Computed values

- MoO2(OH)2·H2O (Pc): r²SCAN+rVV10 shifted to the HSE06 gap photon energy at which the direct absorption coefficient reaches 1 μm⁻¹ 4.50 eV, theoretical absorption onset relative to the band gap 0.56 eV, photon energy at which the direct absorption coefficient reaches 10 μm⁻¹ 4.99 eV, direct-transition absorption coefficient α(589 nm) 0.00 per μm, limiting efficiency of a 0.5-micrometre-thick solar cell based on the direct absorption spectrum 0.0 %
- RbAgCdCl4 (P21/m): r²SCAN+rVV10 shifted to the HSE06 gap photon energy at which the direct absorption coefficient reaches 1 μm⁻¹ 4.40 eV, theoretical absorption onset relative to the band gap 0.62 eV, photon energy at which the direct absorption coefficient reaches 10 μm⁻¹ 5.69 eV, direct-transition absorption coefficient α(589 nm) 0.00 per μm, limiting efficiency of a 0.5-micrometre-thick solar cell based on the direct absorption spectrum 0.0 %
- FrRb2I3 (P-3m1): r²SCAN shifted to the HSE06 gap + SOC photon energy at which the direct absorption coefficient reaches 1 μm⁻¹ 4.45 eV, theoretical absorption onset relative to the band gap 0.03 eV, photon energy at which the direct absorption coefficient reaches 10 μm⁻¹ 5.31 eV, direct-transition absorption coefficient α(589 nm) 0.00 per μm, limiting efficiency of a 0.5-micrometre-thick solar cell based on the direct absorption spectrum 0.0 %
- KNiScF6 (Imma): r²SCAN+U shifted to the HSE06 gap photon energy at which the direct absorption coefficient reaches 1 μm⁻¹ 6.52 eV, theoretical absorption onset relative to the band gap 0.48 eV, photon energy at which the direct absorption coefficient reaches 10 μm⁻¹ 8.57 eV, direct-transition absorption coefficient α(589 nm) 0.00 per μm, limiting efficiency of a 0.5-micrometre-thick solar cell based on the direct absorption spectrum 0.0 %
- CsAlP2TeS6 (C2): r²SCAN+rVV10 shifted to the HSE06 gap photon energy at which the direct absorption coefficient reaches 1 μm⁻¹ 3.08 eV, theoretical absorption onset relative to the band gap 0.21 eV, photon energy at which the direct absorption coefficient reaches 10 μm⁻¹ 3.22 eV, direct-transition absorption coefficient α(589 nm) 0.00 per μm, limiting efficiency of a 0.5-micrometre-thick solar cell based on the direct absorption spectrum 3.3 %
- C13H18N2O (P21): r²SCAN+rVV10 shifted to the HSE06 gap photon energy at which the direct absorption coefficient reaches 1 μm⁻¹ 4.95 eV, theoretical absorption onset relative to the band gap 0.08 eV, photon energy at which the direct absorption coefficient reaches 10 μm⁻¹ 5.71 eV, direct-transition absorption coefficient α(589 nm) 0.00 per μm, limiting efficiency of a 0.5-micrometre-thick solar cell based on the direct absorption spectrum 0.0 %
- CsRb2PbBr5 (Immm): r²SCAN shifted to the HSE06 gap + SOC photon energy at which the direct absorption coefficient reaches 1 μm⁻¹ 2.84 eV, theoretical absorption onset relative to the band gap 0.08 eV, photon energy at which the direct absorption coefficient reaches 10 μm⁻¹ 2.84 eV, direct-transition absorption coefficient α(589 nm) 0.00 per μm, limiting efficiency of a 0.5-micrometre-thick solar cell based on the direct absorption spectrum 6.1 %
- ZnVP2O7 (P-1): r²SCAN+U shifted to the HSE06 gap photon energy at which the direct absorption coefficient reaches 1 μm⁻¹ 4.69 eV, theoretical absorption onset relative to the band gap 1.51 eV, photon energy at which the direct absorption coefficient reaches 10 μm⁻¹ 7.66 eV, direct-transition absorption coefficient α(589 nm) 0.00 per μm, limiting efficiency of a 0.5-micrometre-thick solar cell based on the direct absorption spectrum 0.3 %
- LiUNbO6 (P21/c): r²SCAN shifted to the HSE06 gap photon energy at which the direct absorption coefficient reaches 1 μm⁻¹ 4.01 eV, theoretical absorption onset relative to the band gap 0.27 eV, photon energy at which the direct absorption coefficient reaches 10 μm⁻¹ 4.21 eV, direct-transition absorption coefficient α(589 nm) 0.00 per μm, limiting efficiency of a 0.5-micrometre-thick solar cell based on the direct absorption spectrum 0.0 %
- BaUTiO6 (P21/c): r²SCAN shifted to the HSE06 gap photon energy at which the direct absorption coefficient reaches 1 μm⁻¹ 4.04 eV, theoretical absorption onset relative to the band gap 0.16 eV, photon energy at which the direct absorption coefficient reaches 10 μm⁻¹ 4.29 eV, direct-transition absorption coefficient α(589 nm) 0.00 per μm, limiting efficiency of a 0.5-micrometre-thick solar cell based on the direct absorption spectrum 0.0 %
- RbK2PaF8 (I-4m2): r²SCAN shifted to the HSE06 gap photon energy at which the direct absorption coefficient reaches 1 μm⁻¹ 6.88 eV, theoretical absorption onset relative to the band gap 0.14 eV, photon energy at which the direct absorption coefficient reaches 10 μm⁻¹ 6.98 eV, direct-transition absorption coefficient α(589 nm) 0.00 per μm, limiting efficiency of a 0.5-micrometre-thick solar cell based on the direct absorption spectrum 0.0 %
- Cs2KVOF5 (I4mm): r²SCAN+U shifted to the HSE06 gap photon energy at which the direct absorption coefficient reaches 1 μm⁻¹ 6.52 eV, theoretical absorption onset relative to the band gap 2.35 eV, photon energy at which the direct absorption coefficient reaches 10 μm⁻¹ 6.56 eV, direct-transition absorption coefficient α(589 nm) 0.00 per μm, limiting efficiency of a 0.5-micrometre-thick solar cell based on the direct absorption spectrum 0.0 %